Calculated properties

| Compound | Space group | System | Functional | Remark | Result |
|---|---|---|---|---|---|
| Ga3SeS2 | - | sheet | TASK | doubtful | ionization energy 6.17 eV |
| L12 TiAl3(111) surface | - | slab thickness = 4.6 Å | rev-vdW-DF2 | - | work function 4.43 eV |
| Hf3N2(10-11) surface | R-3c, no. 167 | slab thickness = 9.1 Å | MS-PBEl | - | work function 2.86 eV |
| WSnS2Te2 | Cm, no. 8 | two-dimensional (2D) nanosheet, 1-layer | r2SCAN+rVV10 | doubtful | work function 5.35 eV |
| CsFeF4 | P4/nmm | - | PBEsol+SOC | not the ground state | largest spin moment on one atom 4.174 μB; largest orbital moment on one atom, in size 0.012 μB |
| CaPtAl | P-62m, no. 189 | - | vdW-DF-C09 | doubtful: it includes the strain energy of another functional's geometry | energy of formation -0.93 eV/atom |
| TiGaF5 | C2/c, no. 15 | neutral Ga_Ti, pure-element reservoirs, 28-atom supercell | DFT-HSE06 | doubtful: it includes the strain energy of another functional's geometry | defect formation energy 4.20 eV |
| Pt5Se9Te | P1 | neutral Se vacancy (site 2 of 9), 30-atom cell | TASK | - | density of states within about 0.4 eV of the Fermi level 0.236 states/eV per atom |
| Hf2Ru6C | Fm-3m, no. 225 | neutral V_Hf, 36-atom simulation cell | DFT-HSE06 | - | density of states within about 0.4 eV of the Fermi level 0.694 states/eV per atom |
| Zr2Co2Sn(100) surface | Cmmm, no. 65 | slab thickness = 5.8 Å | DFT-r2SCAN | - | surface energy 1.94 J/m2 |
| Sn3Se3S | - | sheet | DFT-HSE06 | - | calculated widest gap near the Fermi level 0.690 eV; calculated gap between filled and empty levels 0.690 eV |
| GaPbIO6 | P312, no. 149 | - | r2SCAN+rVV10 | - | energy of formation -1.18 eV/atom |
| WRhPtNi(100) surface | I-4m2, no. 119 | slab thickness = 3.8 Å | DFT-PBEsol | - | work function 5.26 eV |
| TaSn2S4Se2 | - | Cl_S (next to 3 Sn) in a sheet, 1 out of 12 | DFT-r2SCAN | - | density of states within about 0.4 eV of the Fermi level 0.301 states/eV per atom |
| Ta2Mo(110) surface | I4/mmm, no. 139 | slab thickness = 6.8 Å | PBEsol+DMFT | - | largest lasting moment of a d shell in the paramagnet 0.113 μB; largest instantaneous moment of a d shell 1.762 μB; mass enhancement of the quasiparticles 1.031 |
| Sc4BBi2 | I4/mmm, no. 139 | - | SevenNet-l3i5 (machine-learned potential) | - | lowest optical phonon at the zone centre (negative if imaginary) 58.87 cm⁻¹ |
| NbWCo4 | F-43m, no. 216 | - | HISS | - | calculated band gap 0.00 eV |
| SnPtS2Te2 | Pm, no. 6 | neutral Te_i, pure-element reservoirs, 24-atom supercell | HSE06+D3(BJ) | doubtful: it includes the strain energy of another functional's geometry | defect formation energy 1.71 eV |
| ordered RuGe0.125Si0.875 | P4/mmm, no. 123 | Sb_Si (site 5 of 5), 7.14% Sb-doped | HSE12s | - | density of states within about 0.4 eV of the Fermi level 0.121 states/eV per atom |
| Au6AgSn | P-6m2, no. 187 | neutral Ag_i, 24-atom simulation cell | TM | - | density of states within about 0.4 eV of the Fermi level 0.272 states/eV per atom |
| Ru4CoAl5(110) surface | P4/mmm, no. 123 | slab thickness = 4.2 Å | PBEsol+DMFT | - | largest lasting moment of a d shell in the paramagnet 0.858 μB; largest instantaneous moment of a d shell 1.553 μB; mass enhancement of the quasiparticles 1.770 |
| cubic Laves phase TiCr2 | - | Ca_Ti, 1 out of 8 | AM05 | doubtful: it includes the strain energy of another functional's geometry | substitution energy 4.01 eV |
| Hf2TaS4Se2 | P-3m1, no. 164 | Sb_S (site 2 of 2), 1 out of 16 | HSE06+D3(BJ) | - | density of states within about 0.4 eV of the Fermi level 0.216 states/eV per atom |
| Ca3Al2Ge4 | C2/m, no. 12 | - | PET-OMat-S (machine-learned potential) | - | lowest optical phonon at the zone centre (negative if imaginary) 67.64 cm⁻¹ |